Computed values

wurtzite AlN (P63mc), Ge on Al's site next to a vacancy of N, net spin 1 μB at charge -1 and 0 μB at charge -2, in a metastable form at charge -2 by DD-r²SCAN (remark: one charge is never the lowest (negative U); a lower electronic state was found; such values missed their lab check) → structural relaxation energy of the q = -1 state from the atomic positions of the q = -2 state 1.12 eV, Huang–Rhys factor in charge state -1, starting from the geometry of charge state -2 28, effective mode energy in charge state -1, one-dimensional -1/-2 configuration coordinate 35 meV, structural relaxation energy of the q = -2 state from the atomic positions of the q = -1 state 0.87 eV, Huang–Rhys factor in charge state -2, starting from the geometry of charge state -1 25, effective mode energy in charge state -2, one-dimensional -1/-2 configuration coordinate 29 meV
monoclinic HfO2 (P21/c), Ba on Hf's site next to Ta on Hf's site, net spin 0 μB at charge -1 and 1 μB at charge -2 by HISS (remark: such values missed their lab check) → structural relaxation energy of the q = -1 state from the atomic positions of the q = -2 state 1.05 eV, Huang–Rhys factor in charge state -1, starting from the geometry of charge state -2 28, effective mode energy in charge state -1, one-dimensional -1/-2 configuration coordinate 31 meV, structural relaxation energy of the q = -2 state from the atomic positions of the q = -1 state 1.03 eV, Huang–Rhys factor in charge state -2, starting from the geometry of charge state -1 28, effective mode energy in charge state -2, one-dimensional -1/-2 configuration coordinate 30 meV
magnesia (Fm-3m), nitrogen atom occupying an oxygen lattice site, total magnetic moment 1 μB for q = 0 and 0 μB for q = -1 by DD-r²SCAN (remark: such values missed their lab check) → structural relaxation energy of the q = 0 state from the atomic positions of the q = -1 state 1.37 eV, Huang–Rhys factor in charge state 0, starting from the geometry of charge state -1 20, effective mode energy in charge state 0, one-dimensional 0/-1 configuration coordinate 64 meV, structural relaxation energy of the q = -1 state from the atomic positions of the q = 0 state 1.39 eV, Huang–Rhys factor in charge state -1, starting from the geometry of charge state 0 19, effective mode energy in charge state -1, one-dimensional 0/-1 configuration coordinate 66 meV
α-aluminum oxide, interstitial tungsten atom, total spin moment of 1 μB in the +3 charge state and 2 μB in the +2 charge state, with a metastable structure in the +3 charge state by HISS (remark: one charge is never the lowest (negative U); the same atoms are lower as another defect; such values missed their lab check) → structural relaxation energy of the q = +3 state from the atomic positions of the q = +2 state 1.18 eV, Huang–Rhys factor in charge state +3, starting from the geometry of charge state +2 13, effective mode energy in charge state +3, one-dimensional +3/+2 configuration coordinate 83 meV, structural relaxation energy of the q = +2 state from the atomic positions of the q = +3 state 1.20 eV, Huang–Rhys factor in charge state +2, starting from the geometry of charge state +3 13, effective mode energy in charge state +2, one-dimensional +3/+2 configuration coordinate 83 meV
wurtzite gallium(III) nitride, interstitial fluorine atom neighboring a gallium vacancy, total magnetic moment 1 μB for q = +1 and 2 μB for q = 0 by DD-r²SCAN (remark: the spin is unsure; may be a broken-symmetry spin state; the same atoms are lower as another defect; such values missed their lab check) → structural relaxation energy of the q = +1 state from the atomic positions of the q = 0 state 0.68 eV, Huang–Rhys factor in charge state +1, starting from the geometry of charge state 0 18, effective mode energy in charge state +1, one-dimensional +1/0 configuration coordinate 33 meV, structural relaxation energy of the q = 0 state from the atomic positions of the q = +1 state 0.57 eV, Huang–Rhys factor in charge state 0, starting from the geometry of charge state +1 15, effective mode energy in charge state 0, one-dimensional +1/0 configuration coordinate 33 meV
cubic yttria (Ia-3), hafnium atom occupying an yttrium lattice site, at the Y site with 6 O neighbors (average distance 2.28 Å), spin moment 1 μB in the 0 charge state and 0 μB in the -1 charge state, with the -1 charge state in a metastable structure by HSE06 hybrid DFT (remark: a lower electronic state was found; such values missed their lab check) → structural relaxation energy of the q = 0 state from the atomic positions of the q = -1 state 0.91 eV, Huang–Rhys factor in charge state 0, starting from the geometry of charge state -1 23, effective mode energy in charge state 0, one-dimensional 0/-1 configuration coordinate 33 meV, structural relaxation energy of the q = -1 state from the atomic positions of the q = 0 state 0.69 eV, Huang–Rhys factor in charge state -1, starting from the geometry of charge state 0 17, effective mode energy in charge state -1, one-dimensional 0/-1 configuration coordinate 31 meV
IGZO (P2/m), interstitial fluorine atom neighboring a lithium atom occupying a zinc lattice site, no cation disorder, net spin moment per supercell 4 μB in charge state +2 and 3 μB in charge state +1 by DD-r²SCAN (remark: the same atoms are lower as another defect; from an extrapolated curve; such values missed their lab check) → structural relaxation energy of the q = +2 state from the atomic positions of the q = +1 state 1.05 eV, Huang–Rhys factor in charge state +2, starting from the geometry of charge state +1 37
4H-SiC (P63mc), C on Si's site next to Mg on Si's site, on the hexagonal site of Si and the quasi-cubic site of Si, net spin 3 μB at charge +1 and 2 μB at charge 0 by DD-r²SCAN (remark: the spin is unsure; such values missed their lab check) → structural relaxation energy of the q = +1 state from the atomic positions of the q = 0 state 0.32 eV, Huang–Rhys factor in charge state +1, starting from the geometry of charge state 0 5.1, effective mode energy in charge state +1, one-dimensional +1/0 configuration coordinate 53 meV, structural relaxation energy of the q = 0 state from the atomic positions of the q = +1 state 0.35 eV, Huang–Rhys factor in charge state 0, starting from the geometry of charge state +1 5.2, effective mode energy in charge state 0, one-dimensional +1/0 configuration coordinate 59 meV
diamond cubic silicon, substitutional tellurium neighboring substitutional tellurium, total magnetic moment 0 μB for q = +2 and 1 μB for q = +1 by HSE06 hybrid DFT (remark: it has rearranged away from the named sites; such values missed their lab check) → structural relaxation energy of the q = +2 state from the atomic positions of the q = +1 state 0.03 eV, Huang–Rhys factor in charge state +2, starting from the geometry of charge state +1 2.1, effective mode energy in charge state +2, one-dimensional +2/+1 configuration coordinate 16 meV, structural relaxation energy of the q = +1 state from the atomic positions of the q = +2 state 0.03 eV, Huang–Rhys factor in charge state +1, starting from the geometry of charge state +2 1.9, effective mode energy in charge state +1, one-dimensional +2/+1 configuration coordinate 16 meV
ordered Hf0.5Zr0.5O2 (Pc), germanium atom occupying a hafnium lattice site, total magnetic moment 0 μB for q = 0 and 1 μB for q = -1 by HSE06 hybrid DFT (remark: one charge is never the lowest (negative U); from an extrapolated curve; such values missed their lab check) → structural relaxation energy of the q = -1 state from the atomic positions of the q = 0 state 1.82 eV
α-quartz silicon dioxide, germanium atom occupying a silicon lattice site neighboring a carbon atom occupying a silicon lattice site, total magnetic moment 0 μB for q = 0 and 1 μB for q = -1 by DD-r²SCAN (remark: one charge is never the lowest (negative U); such values missed their lab check) → structural relaxation energy of the q = 0 state from the atomic positions of the q = -1 state 2.92 eV
monoclinic ZrO2 (P21/c), F on O's site, on the O site with 3 Zr neighbours at a mean 2.09 Å, net spin 0 μB at charge +1 and 1 μB at charge 0 by HISS (remark: such values missed their lab check) → structural relaxation energy of the q = +1 state from the atomic positions of the q = 0 state 0.98 eV, Huang–Rhys factor in charge state +1, starting from the geometry of charge state 0 18, effective mode energy in charge state +1, one-dimensional +1/0 configuration coordinate 47 meV, effective mode energy in charge state 0, one-dimensional +1/0 configuration coordinate 43 meV
wurtzite zinc(II) oxide, oxygen vacancy neighboring a gallium atom occupying a zinc lattice site, total spin moment of 0 μB in the +3 charge state and 1 μB in the +2 charge state, with a metastable structure in the +3 charge state by DD-r²SCAN (remark: one charge is never the lowest (negative U); the pair isn't bound at some charges; such values missed their lab check) → structural relaxation energy of the q = +3 state from the atomic positions of the q = +2 state 1.36 eV, Huang–Rhys factor in charge state +3, starting from the geometry of charge state +2 73, effective mode energy in charge state +3, one-dimensional +3/+2 configuration coordinate 16 meV, effective mode energy in charge state +2, one-dimensional +3/+2 configuration coordinate 20 meV
diamond (carbon), substitutional palladium, total magnetic moment 1 μB for q = +1 and 2 μB for q = 0 by HSE06 hybrid DFT (remark: the spin is unsure; such values missed their lab check) → structural relaxation energy of the q = +1 state from the atomic positions of the q = 0 state 0.25 eV, Huang–Rhys factor in charge state +1, starting from the geometry of charge state 0 7.6, effective mode energy in charge state +1, one-dimensional +1/0 configuration coordinate 33 meV, structural relaxation energy of the q = 0 state from the atomic positions of the q = +1 state 0.23 eV, Huang–Rhys factor in charge state 0, starting from the geometry of charge state +1 7.0, effective mode energy in charge state 0, one-dimensional +1/0 configuration coordinate 32 meV
rutile SnO2 (P42/mnm), Rh on Sn's site, net spin 1 μB at charge 0 and 0 μB at charge -1 by HSE06 hybrid DFT (remark: such values missed their lab check) → structural relaxation energy of the q = 0 state from the atomic positions of the q = -1 state 0.68 eV, Huang–Rhys factor in charge state 0, starting from the geometry of charge state -1 10, effective mode energy in charge state 0, one-dimensional 0/-1 configuration coordinate 59 meV, structural relaxation energy of the q = -1 state from the atomic positions of the q = 0 state 0.70 eV, Huang–Rhys factor in charge state -1, starting from the geometry of charge state 0 11, effective mode energy in charge state -1, one-dimensional 0/-1 configuration coordinate 60 meV